Simulation summary

KSbF6 in Fm-3m was studied in DFT-LDA, where its effective mass of electrons equals 1.05 m_0.
Ca2CdTe3 in Immm, orthorhombic was studied in mTASK, where its effective mass of electrons equals 0.71 m_0.
C4H8Cl2N8Zn in P2_1/c, monoclinic was studied in r²SCAN+rVV10 (remark: doubtful), where its effective mass of electrons equals 2.66 m_0.
Within HSE06+D3(BJ), C2H10N2O5 in P2_12_12, orthorhombic (at a pressure of 2 GPa) is found to have an effective mass of electrons of 1.60 m_0.
barium metasilicate (BaSiO3) in R-3m, rhombohedral ((0001)-plane biaxial strain: -0.75%) was studied in SCAN, where its effective mass of electrons equals 0.43 m_0.
Within HSE06 hybrid DFT, K3TeO3F3 in R3, rhombohedral ((0001)-plane biaxial strain: +1.5%) is found to have an effective mass of electrons of 0.68 m_0.
Within optB88-vdW, MgCd4S3Se2 in R3m, rhombohedral is found to have an effective mass of electrons of 0.13 m_0.
Within rVV10, Cs2PdHg2Cl8 in C2/m, monoclinic is found to have an effective mass of electrons of 1.64 m_0.
Within AK13, AgCa2GaTe4 in I-42m, tetragonal (remark: doubtful) is found to have an effective mass of electrons of 0.99 m_0.
Within HSE06+D3, C27H20OSe2 in P-1 is found to have an effective mass of electrons of 3.76 m_0.
Within r²SCAN+D3(BJ), AlGaS2Se in Cmc2_1, orthorhombic ((010)-plane biaxial strain: -0.8%) (remark: doubtful) is found to have an effective mass of electrons of 0.50 m_0.
Within DFT (PBEsol), KAg2AuS2 in C2/c is found to have an effective mass of electrons of 0.39 m_0.
Ga2Al4P3As3 in Pm, monoclinic ((001)-plane biaxial strain: -1%) was studied in DFT (PBEsol), where its effective mass of electrons equals 0.33 m_0.
Within HLE16, BaSr3Pb4Bi4S2 in Amm2, orthorhombic is found to have an effective mass of electrons of 0.19 m_0.
Within revTPSS, Y3InAlN5 in R3m, rhombohedral is found to have an effective mass of electrons of 0.38 m_0.
Pb5SSeTe3 in R3m, rhombohedral was studied in DFT (PBEsol), where its effective mass of electrons equals 0.35 m_0.
K2LiGaF6 in Fm-3m (at 5 GPa) was studied in vdW-DF3-opt2, where its effective mass of electrons equals 0.71 m_0.
cubic ScPb2TaO6 in Fm-3m (at 6 GPa) was studied in DFT (PBEsol), where its effective mass of electrons equals 0.26 m_0.
C14H14I6Sn in Cc, monoclinic (at a pressure of 3 GPa) was studied in r²SCAN+rVV10, where its effective mass of electrons equals 0.28 m_0.
silicon dioxide (SiO2) in P2_12_12_1, orthorhombic ((001)-plane biaxial strain: +1%) was studied in HLE17, where its effective mass of electrons equals 0.59 m_0. Experimentally, SiO2 (amorphous) has an electron mass of 0.5 m_e (film, tunnelling effective mass, thermally grown thin oxide, Fowler-Nordheim tunnelling).
Within r²SCAN+D3(BJ), C6H6N2O4Se in Cc, monoclinic is found to have an effective mass of electrons of 4.22 m_0.
Pb3CdSSe3 in Imm2, orthorhombic (under uniaxial strain of +1% in the [100] direction) was studied in r2SCAN meta-GGA, where its effective mass of electrons equals 0.42 m_0.
Within r2SCAN meta-GGA, BaNb2O6 in Pmma (remark: doubtful: the result may have an error that comes from the set-up or the analysis) is found to have an effective mass of electrons of 0.65 m_0.
Within r2SCAN meta-GGA, RbMgBiCl6 in P312, trigonal is found to have an effective mass of electrons of 1.37 m_0.